First-principles data

gaseous AlBr3(NHMe2), name: tribromo(dimethylamine)aluminium; r2SCAN-D4//ωB97X-D3(BJ) (remark: not checked against measurements); vertical ionization energy: 9.26 eV; adiabatic ionization energy: 9.12 eV; adiabatic electron affinity: 0.21 eV; anion vertical detachment energy: 1.88 eV
gaseous AsF5, name: arsenic pentafluoride; r2SCAN-D4//ωB97X-D3(BJ) (remark: this method's mean absolute error is over its lab check's limit; the double hybrid and the other functionals disagree); vertical ionization energy: 14.19 eV
gaseous GeMeI2, name: diiodo(methyl)germanium; CCSD(T)//ωB97X-D3(BJ) (remark: not checked against measurements); vertical ionization energy: 7.93 eV; adiabatic ionization energy: 7.17 eV; adiabatic electron affinity: 3.11 eV
gaseous MeNO2, name: nitromethane; r2SCAN-D4//ωB97X-D3(BJ) (remark: this method's mean absolute error is over its lab check's limit); vertical ionization energy: 11.17 eV; adiabatic electron affinity: 0.26 eV
gaseous InMe2(Me-amd), name: (N,N'-dimethylacetamidinato)dimethylindium; PBE0-D3(BJ)//ωB97X-D3(BJ) (remark: not checked against measurements); vertical ionization energy: 7.38 eV; adiabatic ionization energy: 7.01 eV
gaseous Au(CNMe), name: (methyl isocyanide)gold; ωB97M-V//ωB97X-D3(BJ) (remark: not checked against measurements); vertical ionization energy: 6.24 eV; adiabatic ionization energy: 6.18 eV; adiabatic electron affinity (the anion is in loosely held pieces): 1.57 eV
gaseous LuOCl, name: chlorooxolutetium; B2GP-PLYP-D3(BJ)//ωB97X-D3(BJ) (remark: not checked against measurements); vertical ionization energy: 9.36 eV; adiabatic ionization energy: 8.83 eV; vertical electron affinity: 1.56 eV; adiabatic electron affinity: 1.70 eV; anion vertical detachment energy: 1.72 eV
gaseous InCl3(NH3), name: amminetrichloroindium; r2SCAN-D4//ωB97X-D3(BJ) (remark: not checked against measurements); vertical ionization energy: 10.34 eV; adiabatic ionization energy: 9.91 eV; vertical electron affinity: 0.52 eV; adiabatic electron affinity: 1.60 eV; anion vertical detachment energy: 2.74 eV
gaseous SiCl4, name: silicon tetrachloride; B2GP-PLYP-D3(BJ)//ωB97X-D3(BJ); vertical ionization energy: 11.79 eV; adiabatic ionization energy: 11.37 eV; adiabatic electron affinity: 0.64 eV
gaseous Si(NMe2)3, name: tris(dimethylamido)silicon; PBE0-D3(BJ)//ωB97X-D3(BJ) (remark: not checked against measurements); vertical ionization energy: 6.09 eV; adiabatic ionization energy: 4.98 eV; vertical electron affinity: -0.04 eV; adiabatic electron affinity: 0.90 eV; anion vertical detachment energy: 1.64 eV
gaseous GaMe(NiPr2), name: (diisopropylamido)(methyl)gallium; B2GP-PLYP-D3(BJ)//ωB97X-D3(BJ) (remark: not checked against measurements); vertical ionization energy: 6.92 eV; adiabatic ionization energy: 5.42 eV; vertical electron affinity: 0.69 eV; adiabatic electron affinity: 1.19 eV; anion vertical detachment energy: 1.50 eV
gaseous SiCl3(NH3), name: amminetrichlorosilicon; CCSD(T)//ωB97X-D3(BJ) (remark: not checked against measurements); vertical ionization energy: 7.84 eV; adiabatic ionization energy: 5.21 eV; vertical electron affinity: 1.28 eV; adiabatic electron affinity (the anion is in loosely held pieces): 2.91 eV; anion vertical detachment energy (the anion is in loosely held pieces): 4.04 eV
gaseous RhCp(CO)(PH3), name: carbonyl(cyclopentadienyl)(phosphine)rhodium; B2GP-PLYP-D3(BJ)//ωB97X-D3(BJ) (remark: not checked against measurements); vertical ionization energy: 7.07 eV; adiabatic ionization energy: 6.89 eV; adiabatic electron affinity: 0.25 eV; anion vertical detachment energy: 1.07 eV
gaseous GaFI2, name: fluorodiiodogallium; PBE0-D3(BJ)//ωB97X-D3(BJ); vertical ionization energy: 9.76 eV
gaseous CdS, name: cadmium monosulfide; PBE0-D3(BJ)//ωB97X-D3(BJ) (remark: not checked against measurements); vertical ionization energy: 8.17 eV; adiabatic ionization energy: 8.10 eV; vertical electron affinity: 2.33 eV; adiabatic electron affinity: 2.39 eV; anion vertical detachment energy: 2.42 eV
gaseous NbOCl2, name: dichlorooxoniobium; ωB97M-V//ωB97X-D3(BJ) (remark: not checked against measurements); vertical ionization energy: 9.09 eV; adiabatic ionization energy: 8.73 eV
gaseous ReMe, name: methylrhenium; PBE0-D3(BJ)//ωB97X-D3(BJ); vertical ionization energy: 6.91 eV
gaseous Si(O)MeCl, name: chloro(methyl)oxosilicon; ωB97M-V//ωB97X-D3(BJ) (remark: not checked against measurements); vertical ionization energy: 10.60 eV; adiabatic ionization energy: 10.05 eV; adiabatic electron affinity: 0.97 eV; anion vertical detachment energy: 2.11 eV
gaseous GaMe2(NHtBu), name: (tert-butylamido)dimethylgallium; B2GP-PLYP-D3(BJ)//ωB97X-D3(BJ); vertical ionization energy: 8.27 eV
gaseous TiF(NH3), name: amminefluorotitanium; ωB97M-V//ωB97X-D3(BJ) (remark: not checked against measurements; a ground state's spin is unsure); vertical ionization energy: 5.71 eV; adiabatic ionization energy: 5.61 eV; vertical electron affinity: 0.50 eV; adiabatic electron affinity: 0.55 eV
gaseous Rh(OAc)3, name: tris(acetato)rhodium; PBE0-D3(BJ)//ωB97X-D3(BJ) (remark: not checked against measurements); vertical ionization energy: 8.73 eV; adiabatic ionization energy: 8.55 eV; vertical electron affinity: 0.25 eV; adiabatic electron affinity: 1.88 eV; anion vertical detachment energy: 3.56 eV
gaseous MoI, name: molybdenum monoiodide; PBE0-D3(BJ)//ωB97X-D3(BJ) (remark: not checked against measurements; includes a large, rough spin-orbit shift); vertical ionization energy: 7.96 eV; adiabatic ionization energy: 7.83 eV
gaseous InMe(SiH3), name: methyl(silyl)indium; B2GP-PLYP-D3(BJ)//ωB97X-D3(BJ) (remark: not checked against measurements); vertical ionization energy: 6.77 eV; adiabatic ionization energy: 5.84 eV; vertical electron affinity: 1.00 eV; adiabatic electron affinity: 1.59 eV; anion vertical detachment energy: 1.95 eV
gaseous WF6(NHMe2), name: (dimethylamine)hexafluorotungsten; B2GP-PLYP-D3(BJ)//ωB97X-D3(BJ) (remark: not checked against measurements); vertical ionization energy: 11.83 eV; adiabatic ionization energy (the cation is in loosely held pieces): 8.55 eV; vertical electron affinity: 1.52 eV; adiabatic electron affinity (the anion is in loosely held pieces): 2.60 eV; anion vertical detachment energy (the anion is in loosely held pieces): 3.71 eV